Calculated properties

- CoAl2 (Fddd): MACE-MPA-0 (machine-learned potential) G_Hill 59.02 GPa, modulus of elasticity (Hill average) 152.9 GPa, Poisson's ratio (Voigt–Reuss–Hill average) 0.296, longitudinal acoustic velocity (polycrystalline average) 6.684 km s⁻¹, transverse elastic wave velocity in the polycrystal 3.599 km s⁻¹, elastic-constant Debye temperature TD 499.7 K
- KNaCdSnS4 (I-4): LAK (remark: doubtful: it includes the strain energy of another functional's geometry) E_f -1.08 eV per atom
- ScTiRu (P-62m): BEEF-vdW (remark: doubtful: it includes the strain energy of another functional's geometry) E_f -0.38 eV per atom
- Au2CuAgIn4Te8 (Amm2), biaxial ε∥ = +2%, (001) plane: HSE06 hybrid DFT calculated minimum vertical band gap 0.234 eV